compound  case  theory  remark  result
am-SiO2 with 4.1 F per nm² of surface  ligand transfer F* + SiHCl(CH3)2 → H* + SiFCl(CH3)2, which hands H to a top Si atom (originally bonded to 3 O and 1 F), 1.45 nm² surface cell  r²SCAN+rVV10  one patch of a glass that a learned potential made; the surface is metastable, as it has a lower form  interatomic H-Si distance in the activated complex (bond made by the reaction) 1.58 Å; interatomic Si-F distance in the activated complex (bond made by the reaction) 1.92 Å; Si-H separation at the saddle point (bond broken in the reaction) 1.72 Å; F-Si separation at the saddle point (bond broken in the reaction) 1.85 Å; lower bound on the imaginary-mode wavenumber of the transition state 105 cm-1
hydroxyl-covered hexagonal La2O3(0001) bearing 10.0 OH groups per square nanometer  N atom (in C4H13HfN2O; bonded to 2 C and Hf; accepting an H bond from O; one of 2 alike) of the adsorbed product of the step O-Hf(NMe2)3* + H2O → O-Hf(NMe2)2(OH)* + HNMe2 (earlier: Hf(NMe2)4 binds at O-H and loses NMe2 as HNMe2), adsorption density 0.83 nm⁻²  HSE06 ΔSCF on r²SCAN+rVV10 geometries  not checked against measurements; one of several forms of this termination; the surface is metastable, as it has a lower form; the product may have lower forms; a little less sure, as it converged slowly  N 1s XPS peak shift in binding energy, with N bonded to 2 C and one Hf in vapor-phase Hf(NMe2)4 set to zero -2.03 eV